orthorhombic LaNi2GeN in Cmcm, (100) face, film thickness 7.3 Å by r2SCAN meta-GGA => mean density of states in a window of roughly ±0.2 eV centred on EF 0.598 states/eV per atom
tetragonal Ag2CdGeTe4 in I-42m, Ga_Ge center, 1 out of 4 by r2SCAN meta-GGA => lattice parameter a 6.336 Å, unit cell dimension c 12.81 Å, average distance from the dopant site to its 4 nearest neighbors 2.634 Å, volume change per atom -0.397 %
triclinic Ta4Hf3VC6 in P1 by r2SCAN meta-GGA => computed band gap Eg 0.00 eV
hexagonal TiMo2GaC2 in P6_3/mmc, Ga_Ti^0 center, supercell of 48 atoms by r²SCAN-L => mean density of states in a window of roughly ±0.4 eV centred on EF 0.451 states/eV per atom
Ba2SeH2 in I4/mmm by HSE06 hybrid DFT => elastic modulus C44 12.24 GPa, VRH Poisson's ratio 0.291, isotropic aggregate VP 3.474 km s⁻¹, polycrystalline transverse sound velocity 1.887 km s⁻¹, θD from elastic constants 216.7 K
monoclinic AuAsTe in Cm, (010) face, film thickness 4.0 Å by HSE06 hybrid DFT => mean density of states in a window of roughly ±0.2 eV centred on EF 0.319 states/eV per atom
PdPt3S4 in P42/m, Bi substituting for S, 1 in 16 by DFT-LDA (remark: doubtful: it includes the strain energy of another functional's geometry) => substitution energy E_sub 2.78 eV
triclinic ZnGa2S2Te2 in P1 by LDA+U => CBM effective mass 0.15 m_e
tetragonal Fe5PtPd3Ni in P4mm by HSE03 => mean density of states in a window of roughly ±0.2 eV centred on EF 0.476 states/eV per atom, spin polarization ratio near the Fermi energy -56.23 %, highest spin moment of any atom 3.472 μB
A15 Nb3Pt, Pd_Nb center, 1 out of 24 by r²SCAN+SOC => mean density of states in a window of roughly ±0.4 eV centred on EF 0.923 states/eV per atom
Be2SiGePSbAs2 in P1 by DFT (PBEsol) => E_f -0.10 eV/atom
monoclinic LaPt2Zn2 in P2/m, Mg_Zn center, 1 out of 12 by HSE06 hybrid DFT => mean density of states in a window of roughly ±0.4 eV centred on EF 0.387 states/eV per atom
RuNi3Si4 in R3 by r2SCAN meta-GGA => lattice parameter a 6.354 Å, unit cell dimension c 7.909 Å
Ge2Si in I41/amd, neutral Si vacancy, 30-atom cell, Ge-rich by PET-OMAD-S (machine-learned potential) => E_f 2.35 eV
tetragonal CsMg4As3 in P4/mmm by r2SCAN meta-GGA => lattice parameter a 4.470 Å, unit cell dimension c 10.82 Å
monoclinic LaAs5 in P2_1/m by r2SCAN meta-GGA => lattice parameter a 4.906 Å, b-axis lattice constant 10.42 Å, unit cell dimension c 6.023 Å